1. rhombohedral Nb2Zr2SrBa3O12 [R-3]: r2SCAN G-modulus 41 GPa, modulus of elasticity in tension 109 GPa
2. triclinic V8Ni11O32 [P-1]: r2SCAN+U G-modulus 61 GPa, modulus of elasticity in tension 157 GPa
3. trigonal FeGaAs2O8 [P3_221]: r2SCAN+U G-modulus 18 GPa, modulus of elasticity in tension 46 GPa
4. cubic ordered RuGe0.125Si0.875 [Pm-3m]: r2SCAN G-modulus 117 GPa, modulus of elasticity in tension 307 GPa
5. rhombohedral Nb6Li5KO12 [R-3m]: r2SCAN G-modulus 106 GPa, modulus of elasticity in tension 262 GPa
6. rhombohedral Ga2PtNa [R-3m]: r2SCAN+rVV10 G-modulus 22 GPa, modulus of elasticity in tension 56 GPa
7. monoclinic zirconia (ZrO2) [C2/m]: r2SCAN G-modulus 48 GPa, modulus of elasticity in tension 133 GPa [observed: ZrO2 (monoclinic, P21/c): shear modulus 96.3 GPa (polycrystal, 298 K); ZrO2 (phase not stated): Young's modulus 190 GPa (298 K)]
8. trigonal Bi2La3Se [P-3m1]: r2SCAN+rVV10 G-modulus 33 GPa, modulus of elasticity in tension 84 GPa
9. BiTi(PO4)3 [R-3]: r2SCAN+U+rVV10 G-modulus 37 GPa, modulus of elasticity in tension 93 GPa
10. rhombohedral Sn3CaNaGeAs4 [R-3m]: r2SCAN+rVV10 G-modulus 25 GPa, modulus of elasticity in tension 62 GPa
11. LuNb4Se8 [P63/mmc]: r2SCAN+rVV10 G-modulus 45 GPa, modulus of elasticity in tension 111 GPa
12. tetragonal BeBaTe2 [I-42d]: r2SCAN+rVV10 G-modulus 20 GPa, modulus of elasticity in tension 50 GPa
13. tetragonal InRu2Sc2 [P4/mbm]: r2SCAN G-modulus 38 GPa, modulus of elasticity in tension 103 GPa
14. cubic ZnIr2W3C [Fd-3m]: PBEsol G-modulus 126 GPa, modulus of elasticity in tension 334 GPa
15. cubic Cu23Ca6 [Fm-3m]: r2SCAN G-modulus 30 GPa, modulus of elasticity in tension 79 GPa
16. Ca4MgSn3 [I4/mcm]: r2SCAN G-modulus 21 GPa, modulus of elasticity in tension 53 GPa
17. Ta11ReGe24 [C222]: r2SCAN G-modulus 118 GPa, modulus of elasticity in tension 286 GPa
18. monoclinic SnPbK2Br2Cl4 [P2_1/c]: r2SCAN+rVV10 G-modulus 7 GPa, modulus of elasticity in tension 18 GPa
19. tetragonal Ag2Y4Sb [I-42d]: r2SCAN+rVV10 G-modulus 14 GPa, modulus of elasticity in tension 40 GPa
20. orthorhombic VK2SbSeS4 [Pnma]: r2SCAN+rVV10 G-modulus 8 GPa, modulus of elasticity in tension 21 GPa
21. triclinic MgLuLa2Si2O9F [P1]: r2SCAN G-modulus 54 GPa, modulus of elasticity in tension 137 GPa
22. NaMg3Pt2Ga2 [P3m1]: r2SCAN G-modulus 32 GPa, modulus of elasticity in tension 84 GPa
23. cubic V2SnO7 [Pa-3]: r2SCAN+U+rVV10 G-modulus 28 GPa, modulus of elasticity in tension 73 GPa
24. trigonal AlSi3C3N [P3m1]: r2SCAN G-modulus 179 GPa, modulus of elasticity in tension 423 GPa
25. Sr3CuO2(O2)2 [P21/c]: r2SCAN+U G-modulus 37 GPa, modulus of elasticity in tension 97 GPa
26. hexagonal Ir3CsO6 [P6_3/m]: r2SCAN G-modulus 20 GPa, modulus of elasticity in tension 53 GPa
27. monoclinic Co2GeAs3 [P2_1]: r2SCAN G-modulus 102 GPa, modulus of elasticity in tension 244 GPa
28. cubic Ga15Ir16Os16Ti16Ge [I-43m]: r2SCAN G-modulus 123 GPa, modulus of elasticity in tension 318 GPa
29. LiSrAs [Pnma]: r2SCAN G-modulus 29 GPa, modulus of elasticity in tension 71 GPa
30. trigonal Zn41Hf4Sc18 [P3]: r2SCAN G-modulus 60 GPa, modulus of elasticity in tension 147 GPa
31. tetragonal manganese arsenide (MnAs) [P4/nmm]: r2SCAN G-modulus 10 GPa, modulus of elasticity in tension 25 GPa
32. trigonal NaHf4B6Bi2 [P-3m1]: r2SCAN G-modulus 51 GPa, modulus of elasticity in tension 124 GPa